First-principles data

RPBE on rescaled r²SCAN geometries gives a free-standing (110) slab, 1.12 nm thick, of Mo (space group Im-3m) (5-atomic-layer-thick film) a Fermi-level DOS per atom of 0.755 states/(eV atom).